Computed values

η-Mn3N2 (I4/mmm), (110) surface, 5.9 Å film
functional: HSEsol
remark: not the ground state
calculated E_gap: 0.0 eV

Y2Ir6Al3B (P-6m2)
functional: r²SCAN
D(E) averaged from about 0.4 eV below to about 0.4 eV above EF: 0.455 states/eV per atom

SrAgCu, (11-20)-oriented slab, about 11 Å thick, with Cd for the outermost Ag
functional: r²SCAN
electron work function: 3.4 eV

thortveitite-type Sc2Ge2O7, Nb on the Ge site (Nb_Ge), 1 in 6
functional: r²SCAN+rVV10
net spin magnetization integrated over the cell: 1 μB
maximum atom-resolved spin moment: 0.421 μB

V3Ru3Ga2 (R3m), (11-20) surface, 8.4 Å film
functional: r²SCAN
specific surface energy: 2.4 J m⁻²

Sc2SbS (R3m), (11-20) facet, 9.3 Å film
functional: mBEEF
remark: doubtful: it includes the strain energy of another functional's geometry
specific surface energy: 0.9 J m⁻²

TlGeF2Br (P2_1/m), isolated sheet, 1 layer
functional: HSE
ionisation energy: 6.3 eV

Ag6ZnGa5 (C2/m), neutral Ga antisite on the Ag site (Ga_Ag) (site 2 of 2), 36-atom cell
functional: HSE
D(E) averaged from about 0.4 eV below to about 0.4 eV above EF: 0.280 states/eV per atom

BaCaMg (I4mm)
functional: rev-vdW-DF2
D(E) averaged from about 0.4 eV below to about 0.4 eV above EF: 0.983 states/eV per atom

Sb2Se2Te (R-3m), Ga on the Sb site (Ga_Sb), 1 in 26
functional: HSE06+D3(BJ)
calculated largest gap near EF: 0.685 eV
calculated energy gap between occupied and unoccupied states: 0.685 eV

BaMgS2 (Pnma), (100) facet, 14.3 Å film
functional: r²SCAN+SOC
calculated minimum direct energy gap: 1.477 eV

Ga4NAs2Sb (I-42m), Ge on the N site (Ge_N), 1 in 4
functional: r²SCAN
energy of substitution: 1.2 eV

YAuSi (P-6m2), (11-20) surface, 4.3 Å film
functional: GGA-PBEsol
specific surface energy: 1.6 J m⁻²

Pb3Sn2S3TeSe (Cm)
functional: GGA-PBEsol
atomic volume: 27 Å3/atom

ZrGeO4 (P2_1/c), (010) facet, 4.7 Å film
functional: LDA
electron affinity χ: 5.1 eV

Mo5Ir4Rh (P4/mmm), (110) facet, 7.7 Å film
functional: HSE
electron work function: 4.7 eV

Ba2RhPdGa (P4/nmm), (100) facet, 8.9 Å film
functional: HSE12
electron work function: 2.6 eV

MgPbBr4 (P2/m), isolated sheet, 1 layer
functional: LDA
remark: doubtful: it includes the strain energy of another functional's geometry
formation enthalpy: -1.4 eV atom⁻¹

alpha-SnO
functional: r²SCAN
D(E) averaged from about 0.4 eV below to about 0.4 eV above EF: 0.033 states/eV per atom

VHf2Se2S4 (C2/m)
functional: HSE
maximum atom-resolved spin moment: 1.099 μB

A15 Nb3Pt (Pm-3n), Rh on the Pt site (Rh_Pt), 1 in 8
functional: r²SCAN+SOC
energy of substitution: 0.6 eV

BaMgAu2Ga (I-4m2), In on the Au site (In_Au), 1 in 10
functional: optB86b-vdW
D(E) averaged from about 0.4 eV below to about 0.4 eV above EF: 0.544 states/eV per atom

Cs5HF4 (I4/m)
functional: r²SCAN
remark: doubtful
harmonic mean of the directional hole effective masses: 1.763 m_0

ZnInAlTe4 (I-4), Zr on the In site (Zr_In), 1 in 5
functional: r²SCAN
energy of substitution: 0.1 eV

Ti4CP2N (P-3m1)
functional: r²SCAN
atomic volume: 12 Å3/atom

RhPdZnGa (P4mm), (110) facet, 10.7 Å film
functional: HSE
electron work function: 4.8 eV

C15 TiCo2 (Fd-3m), Fe on the Co site (Fe_Co), 1 in 16
functional: GGA-PBEsol
a-axis length: 6.555 Å
average bond length at the dopant site (6 nearest neighbors): 2.305 Å
relative change in mean atomic volume: 0.090 %

TaMoSe3Te, Ga substituting for Mo (next to 3 Se and 3 Te) in a sheet, 1 in 6
functional: r²SCAN
remark: doubtful: a label or description may not fit the structure that was computed
average bond length at the dopant site (6 nearest neighbors): 2.794 Å

BaCaZnAs2 (Cmc2_1), (110) facet, 12.5 Å film
functional: HSE
calculated minimum direct energy gap: 1.444 eV

InGaAlN3 (P6_3mc)
functional: HSE
calculated largest gap near EF: 2.108 eV
calculated energy gap between occupied and unoccupied states: 2.108 eV

HfIrIn (P-62m), (10-10) facet, 15.5 Å film
functional: HSE
D(E) averaged from about 0.2 eV below to about 0.2 eV above EF: 0.227 states/eV per atom

Ag14GaSn (Amm2), neutral Ag vacancy defect (Vac_Ag) (site 7 of 7), 32-atom cell, from the pure elements
functional: PET-OMat-S (machine-learned potential)
E_f: 0.6 eV